crystal & space group & theory & result \\
\hline
EuHBr & P4/nmm & r²SCAN & shortest Eu–H bond length 2.46 Å; shortest Eu–Br bond length 3.15 Å \\
tetragonal Br6CdIn4 & P4/mnc, tetragonal & r²SCAN+rVV10 & shortest Cd–Br bond length 2.71 Å; shortest In–Br bond length 3.17 Å \\
rhombohedral Br6Na3Sm & R-3, rhombohedral & r²SCAN+rVV10 & shortest Sm–Br bond length 2.85 Å; shortest Na–Br bond length 2.88 Å \\
MnO7Si2Sr2 melilite & - & r²SCAN+U & shortest Si–O bond length 1.60 Å; shortest Mn–O bond length 2.03 Å; shortest Sr–O bond length 2.56 Å \\
triclinic F6In2Mn & P-1, triclinic & r²SCAN+U & shortest Mn–F bond length 2.02 Å; shortest In–F bond length 2.11 Å \\
cotunnite-type Cl2Sn & Pnma, orthorhombic & r²SCAN+rVV10 & shortest Sn–Cl bond length 2.64 Å \\
triclinic Gd2O7V2 & P-1, triclinic & r²SCAN+U & shortest V–O bond length 1.68 Å; shortest Gd–O bond length 2.20 Å \\
hexagonal AsO4Tl3 & P63, hexagonal & r²SCAN & shortest As–O bond length 1.69 Å; shortest Tl–O bond length 2.52 Å \\
tetragonal Au2F8Sr & I422, tetragonal & r²SCAN & shortest Au–F bond length 1.93 Å; shortest Sr–F bond length 2.52 Å \\
beta-Ca3N2 & - & r²SCAN & shortest Ca–N bond length 2.40 Å \\
monoclinic BaC2O4·H2O & C2/m, monoclinic & r²SCAN & shortest H–O bond length 0.98 Å; shortest C–O bond length 1.25 Å; shortest Ba–O bond length 2.76 Å \\
La2CuFeO6 & R-3 & r²SCAN+U & shortest Fe–O bond length 1.97 Å; shortest Cu–O bond length 1.98 Å; shortest La–O bond length 2.43 Å \\
cubic Ba2CoO6Re & Fm-3m, cubic & r²SCAN+U & shortest Re–O bond length 1.92 Å; shortest Co–O bond length 2.13 Å; shortest Ba–O bond length 2.86 Å \\
hexagonal Ag3Ni2O4 & P63/mmc, hexagonal & r²SCAN+U & shortest Ni–O bond length 1.97 Å; shortest Ag–O bond length 2.05 Å \\
Ba2HoCu3O6 & P4/mmm & r²SCAN & shortest Cu–O bond length 1.80 Å; shortest Ho–O bond length 2.38 Å; shortest Ba–O bond length 2.76 Å \\
monoclinic Cl2Fe & C2/m, monoclinic & r²SCAN+U+rVV10 & shortest Fe–Cl bond length 2.48 Å \\
orthorhombic MgO4PRb & Pnma, orthorhombic & r²SCAN & shortest P–O bond length 1.52 Å; shortest Mg–O bond length 1.90 Å; shortest Rb–O bond length 2.95 Å \\
monoclinic AsS2 & C2, monoclinic & r²SCAN+rVV10 & first-neighbor distance r(S–S) 2.05 Å; shortest As–S bond length 2.26 Å \\
hexagonal Cl2H12Sr7 & P-6, hexagonal & r²SCAN & shortest Sr–H bond length 2.39 Å; shortest Sr–Cl bond length 3.11 Å \\
rhombohedral O12Ru3Sr & R3c, rhombohedral & r²SCAN & shortest Ru–O bond length 1.68 Å; shortest Sr–O bond length 2.52 Å \\
double perovskite Ca3O6Os & - & r²SCAN & shortest Os–O bond length 1.92 Å; shortest Ca–O bond length 2.25 Å \\
Co(VO)2(PO4)2 & P21/c & r²SCAN+U & shortest P–O bond length 1.52 Å; shortest V–O bond length 1.65 Å; shortest Co–O bond length 2.06 Å \\
KCeSiS4 & P21/m & r²SCAN+rVV10 & shortest Si–S bond length 2.10 Å; shortest Ce–S bond length 2.85 Å; shortest K–S bond length 3.23 Å \\
monoclinic KO3PdSm & C2/m, monoclinic & r²SCAN & shortest Pd–O bond length 1.98 Å; shortest Sm–O bond length 2.30 Å; shortest K–O bond length 2.64 Å \\